Simulation summary

1. monoclinic ScBO₃ in C2/c, monoclinic: r2SCAN shear modulus G 111 GPa, elastic modulus 280 GPa
2. trigonal Al₂VTi₃N₂ in P3m1, trigonal: PBEsol shear modulus G 128 GPa, elastic modulus 308 GPa
3. triclinic Al₃GaS₆ in P1, triclinic: r2SCAN shear modulus G 26 GPa, elastic modulus 64 GPa
4. orthorhombic AgSr₃HClF₃ in Imm2, orthorhombic: r2SCAN shear modulus G 13 GPa, elastic modulus 34 GPa
5. triclinic Fe₂Sb₂O₅C₂F₁₄ in P1, triclinic: r²SCAN+U+rVV10 shear modulus G 8 GPa, elastic modulus 20 GPa
6. monoclinic TaBiO₄ in C2/c, monoclinic: r²SCAN+rVV10 shear modulus G 61 GPa, elastic modulus 153 GPa
7. orthorhombic MnTe₂O₅ in Pbcn, orthorhombic: r²SCAN+U shear modulus G 29 GPa, elastic modulus 74 GPa
8. cubic ZnTe: r2SCAN shear modulus G 25 GPa, elastic modulus 65 GPa [measured: shear modulus 23.5 GPa, Young's modulus 64 GPa (zincblende, isotropic polycrystal average)]
9. monoclinic MoAc₂SrO₆ in P2₁/c, monoclinic: r²SCAN+U shear modulus G 50 GPa, elastic modulus 134 GPa
10. AlOF in Cmmm: r2SCAN shear modulus G 111 GPa, elastic modulus 272 GPa
11. beta-MoB₂ in R-3m, rhombohedral: r2SCAN shear modulus G 237 GPa, elastic modulus 567 GPa [measured: MoB2 (phase not stated): Young's modulus 569 GPa]
12. MgHfS3 in R-3: r²SCAN+rVV10 shear modulus G 38 GPa, elastic modulus 99 GPa
13. tetragonal Al₄Cu in I4/mmm, tetragonal: r2SCAN shear modulus G 51 GPa, elastic modulus 131 GPa
14. rhombohedral RuBa₄O₆ in R-3c, rhombohedral: r2SCAN shear modulus G 41 GPa, elastic modulus 105 GPa
15. orthorhombic C in Immm, orthorhombic: r²SCAN+rVV10 shear modulus G 36 GPa, elastic modulus 86 GPa [measured: C (diamond, Fd-3m): shear modulus 530 GPa, Young's modulus 1140 GPa (indenter)]
16. trigonal Os₂ThP₂ in P3₂21, trigonal: r2SCAN shear modulus G 72 GPa, elastic modulus 193 GPa
17. Sr4Ge3N2 in P21/m: r²SCAN+rVV10 shear modulus G 35 GPa, elastic modulus 87 GPa
18. hexagonal BeMgBN in P6₃/mmc, hexagonal: r2SCAN shear modulus G 147 GPa, elastic modulus 344 GPa
19. BeCl2 in I41/acd: r²SCAN+rVV10 shear modulus G 12 GPa, elastic modulus 28 GPa
20. orthorhombic GaY₂P in Cmcm, orthorhombic: r2SCAN shear modulus G 51 GPa, elastic modulus 125 GPa
21. monoclinic AlSrGeBO₆ in P2₁/c, monoclinic: r2SCAN shear modulus G 91 GPa, elastic modulus 231 GPa
22. tetragonal Al₂CuNaTe₄ in I-42m, tetragonal: r²SCAN+rVV10 shear modulus G 13 GPa, elastic modulus 36 GPa
23. monoclinic BeGeSe₃ in Cc, monoclinic: r2SCAN shear modulus G 27 GPa, elastic modulus 67 GPa
24. BaAs2O6 in P-31m: r2SCAN shear modulus G 59 GPa, elastic modulus 151 GPa
25. BaThIr2Si6 in P4mm: r2SCAN shear modulus G 68 GPa, elastic modulus 172 GPa
26. monoclinic In₄Mg₂Se₃S₅ in Cm, monoclinic: r²SCAN+rVV10 shear modulus G 26 GPa, elastic modulus 70 GPa
27. monoclinic V₂TiC₃ in P2₁/m, monoclinic: PBEsol shear modulus G 219 GPa, elastic modulus 532 GPa
28. orthorhombic NiCoMgLiGe₂ in Pmm2, orthorhombic: r2SCAN shear modulus G 33 GPa, elastic modulus 85 GPa
29. tetragonal Co₄FeTiSi₂ in P4/mmm, tetragonal: r2SCAN shear modulus G 122 GPa, elastic modulus 310 GPa
30. hexagonal Mg₃TeSe₂ in P6₃/mmc, hexagonal: r²SCAN+rVV10 shear modulus G 39 GPa, elastic modulus 96 GPa
31. HgZn2Sb3 in P21/c: r2SCAN shear modulus G 24 GPa, elastic modulus 60 GPa
32. tetragonal GaBe₂IrRuGe in P4mm, tetragonal: r2SCAN shear modulus G 126 GPa, elastic modulus 313 GPa